DFT results

crystal; space group; case; functional; remark; result; lab value
PbLi2Na2Sb2; R-3m, rhombohedral; -; DFT (PBEsol); -; bulk modulus B0 29 GPa; -
VCs2F4(100) slab; I4/mmm, tetragonal; 4.2 Å film; hybrid DFT (HSE06); not the ground state; largest on-site spin moment 2.394 μB; -
Rh5Cr(010) slab; Cmmm, orthorhombic; 5.6 Å film; r2SCAN+rVV10; doubtful: it includes the strain energy of another functional's geometry; surface energy γ 2.80 J/m²; -
Al3NAsSb; Cm, monoclinic; neutral missing Al atom (VAl) (site 1 of 6), 36-atom cell; DFT (r2SCAN); -; DOS near EF (about ±0.4 eV) 0.160 states/eV per atom; -
Y2TeS; R3m; (11-20) surface, 7.9 Å film; DFT (PBEsol); -; workfunction 3.24 eV; -
Y4CS3(100) slab; I4/mmm, tetragonal; 10.8 Å film; PET-OMat-S (machine-learned potential); -; surface energy γ 0.53 J/m²; -
AgAuYMg; -; (110)-cut slab, about 7 Å thick, with Hg for the outermost Ag; DFT (LDA); -; DOS near EF (about ±0.2 eV) 0.728 states/eV per atom; -
YMn2B2; I4/mmm; neutral antisite Y on the Mn sublattice, vs. pure elements, 25 atoms/cell; DFT (r2SCAN); -; energy of formation 4.13 eV; -
Cu2Co(11-20) slab; P-6m2, hexagonal; 6.2 Å film; HSEsol; -; theoretical energy gap 0.00 eV; -
TaZr2SiC4(11-20) slab; P3m1, trigonal; 6.8 Å film; BEEF-vdW; -; electron affinity χ 3.56 eV; -
Pb5SSe2Te2; Immm, orthorhombic; -; hybrid DFT (HSE06); -; theoretical smallest direct gap 0.774 eV; -
InSnBi; P3m1; -; HSE12s; -; theoretical energy gap 0.00 eV; -
CuCaSrGe2Si; Fmmm, orthorhombic; neutral Ge self-interstitial (Ge_i), 24-atom cell; hybrid DFT (HSE06); -; DOS near EF (about ±0.4 eV) 0.199 states/eV per atom; -
VMo6; R-3m; (10-11) surface, 3.7 Å film; DFT (r2SCAN); -; "mean nearest-neighbour distance 2.419 angstrom; film thickness (nucleus to nucleus) 2.622 angstrom; shortest interatomic distance 2.288 angstrom"; -
AlTiBrCl5; P1, triclinic; -; DFT (r2SCAN); -; V/N 22.3 A^3/atom; -
Pb3S2Se; Immm, orthorhombic; -; hybrid DFT (HSE06); -; theoretical smallest direct gap 0.813 eV; -
Pd7LaAs2; I4/mmm, tetragonal; -; DFT (PBEsol); -; "DOS near EF (about ±0.2 eV) 0.457 states/eV per atom; GH 36.38 GPa; Young's modulus (Voigt–Reuss–Hill average) 100.7 GPa; elastic stiffness constant C11 190.9 GPa; elastic stiffness constant C12 126.9 GPa; elastic stiffness constant C13 114.2 GPa"; -
AlGa3P2Sb2(11-20) slab; R3m, rhombohedral; 8.2 Å film; DFT (r2SCAN); -; surface energy γ 0.55 J/m²; -
SiO2 (silicon(IV) oxide); P1, triclinic; neutral missing O atom (VO) (site 2 of 8), 24-atom cell; GW (G0W0@r2SCAN); -; "theoretical largest eigenvalue gap in the neighborhood of the Fermi level 8.131 eV; theoretical energy separation between the highest filled and lowest empty states 8.131 eV"; undoped SiO2 (phase not stated): band gap = 9.0 eV (300 K)
In4GaP2Sb3; Cm, monoclinic; -; DFT (r2SCAN); -; "lattice constant a 7.576 angstrom; cell parameter along the b axis 4.411 angstrom; unit-cell edge length c 18.17 angstrom; mass density 5.280 g cm⁻³; mean nearest-neighbour distance 2.622 angstrom; average distance from P to its 4 nearest neighbors 2.621 angstrom"; -
Mn3Co2O8; C2/m, monoclinic; neutral missing Mn atom (VMn) (site 1 of 2), 26-atom cell; hybrid DFT (HSE06); -; "theoretical largest eigenvalue gap in the neighborhood of the Fermi level 2.212 eV; theoretical energy separation between the highest filled and lowest empty states 2.212 eV; total magnetization of the cell 1 μB; largest on-site spin moment 3.041 μB"; -
Zn6Mg2S2Te5I; Cm, monoclinic; middle pair; hybrid DFT (HSE06); doubtful; theoretical largest eigenvalue gap in the neighborhood of the Fermi level 1.778 eV; -
Al2Ga6P3As5; Pm, monoclinic; neutral P on the As site (PAs) (site 2 of 5), 32-atom cell, from the pure elements; DFT (PBEsol); -; energy of formation -0.21 eV; -
Au4InSn5; C2/m; -; DFT (PBEsol); -; "lattice constant a 8.519 angstrom; cell parameter along the b axis 15.64 angstrom; unit-cell edge length c 4.355 angstrom"; -